Computed values

With HSE06-D3(BJ)//r2SCAN+rVV10, we obtain for the reaction Ni(hfac)* + Cl* + Hhfac(g) → Ni(hfac)2* + HCl(g) at a top Ni atom (originally bonded to 5 Cl) on NiCl2(10-14) (1.44 nm² cell) (remark: not checked against measurements; crowded by its periodic images) a reaction energy of the ligand's uptake of 0.37 eV. With HSE06-D3(BJ)//r2SCAN+rVV10, we obtain for the reaction Zn* + F* + Sn(acac)2(g) → Zn(acac)* + SnF(acac)(g) at a top Zn atom (originally bonded to 4 F and 1 O) on fluorinated ZnO(10-10) in the wurtzite structure, 11.9×10¹⁴ F/cm² (surface unit cell of 1.34 nm²) (remark: not checked against measurements; the surface is metastable, as it has a lower form) a reaction energy of the ligand's uptake of -0.85 eV. With HSE06-D3(BJ)//r2SCAN+rVV10, we obtain for the reaction Ti(CF3COO)* + CF3COOH(g) → Ti(CF3COO)2* + H* (on O) at a top Ti atom (originally bonded to 5 O) on bare rutile-phase TiO2(110) slab (surface unit cell of 1.15 nm²) (remark: not checked against measurements; a state may be metastable; sensitive to the slab's thickness) a reaction energy of the ligand's uptake of -0.82 eV. With HSE06-D3(BJ)//r2SCAN+rVV10, we obtain for the reaction La* + F* + CH3SH(g) → La(SCH3)* + HF(g) at a top La atom (originally bonded to 9 F) on LaF3(0001) facet (surface unit cell of 1.33 nm²) (remark: not checked against measurements) a reaction energy of the ligand's uptake of 0.42 eV.